According to DFT (PBEsol), the polar Pca2₁ phase of HfO$_{2}$ with 6.25 cat.% Mn and compensating vacancies on 3.12% of O sites (relaxed lattice parameters and positions (zero stress), one Hf$_{30}$Mn$_{2}$O$_{62}$ SQS, no configurational averaging) (remark: not checked against measurements) has a computed energy band gap (counting any defect levels) of 1.40 eV.
According to r2SCAN with a full core hole, an O atom (neighbours Ga at 1.88 Å (which has 4 O), Ga at 1.90 Å (4 O), In at 2.24 Å (5 O), Zn at 2.45 Å (5 O)) in amorphous InGaZnO4 (cooled at 3 K/ps) (defect-free, quenched sample 1, 1 eV broadening, energy scale calibrated to ZnO's measured peak) (remark: not checked against measurements; a learned potential made the glass) has a σ$_{peak}$ (O K-edge absorption, 1st of 2 peaks) of 1.13 Mb and a peak absorption cross section at the oxygen K edge (2nd peak out of 2) of 0.46 Mb.
According to r2SCAN+rVV10, Sc-substituted AlN in the rocksalt structure (Sc cation-site fraction 41.7%) (relaxed lattice parameters and positions (zero stress), one Al$_{28}$Sc$_{20}$N$_{48}$ SQS, no configurational averaging) (remark: this method missed its lab check) has a relative energy (wurtzite phase = 0) of -33.3 meV per formula unit.
According to LAK on r2SCAN geometries, an O atom (bonded to 1 In, 1 Ga and 2 Zn; 3.03 Å from the defect) at an O vacancy holding one H (charge -1; as H on metal; the missing O was bonded to 3 In and 1 Zn; nearest metals Zn at 1.8 Å, In at 2.2 Å, In at 2.7 Å, In at 2.8 Å and In at 3.4 Å) in amorphous multicomponent oxide with In, Ga and Zn cations in a mole ratio of 2:1:1 (remark: such values missed their lab check; a learned potential made the glass; it may ionize in a larger cell; metals trap two of the electrons, and in HSE06 such forms are almost never as stable as charge +1) has a ¹⁷O C_Q of 2.37 MHz.
According to PBEsol on r2SCAN geometries, a neutral Nb vacancy in NbC (Fm-3m) (remark: not checked against measurements; the ideal crystal is unstable in this method) has a defect formation energy with the Nb chemical potential set to bulk Nb of 4.94 eV.
According to ωB97M-V//ωB97X-D3(BJ), dissociative electron ionisation of an isolated HfCl(NH$_{2}$)$_{2}$ molecule into HfCl(NH$_{2}$)⁺, neutral NH$_{2}$ and 2 outgoing electrons (remark: not checked against measurements) has a thermochemical onset at 0 K of 11.36 eV.
At the PW6B95-D3(BJ)//ωB97X-D3(BJ) level, the reactant complex of the gas-phase abstraction Ti(N(CH3)2)3Cp + H → Ti(CH3NCH2)(N(CH3)2)2Cp + H2 (doublet) (remark: not checked against measurements) shows a H$_{rel}$ (298 K, separated reactants as zero) of -0.9 kJ/mol.
At the rev-vdW-DF2 level, the elementary step MoCl* → Mo* + Cl* on Mo(110) in the presence of 6.2 preadsorbed I* per nm² (surface cell area 1.12 nm²) (remark: this method missed its lab check on clean surfaces' barriers; the barrier may be too high, as the path starts above the reactants' lowest state) shows an activation barrier relative to the adsorbed reactant of 0.62 eV, an activation energy of the reverse reaction from the separately adsorbed products of 0.89 eV and a ΔE$_{a}$,app (covered − clean), with gas-phase reference states of 1.14 eV.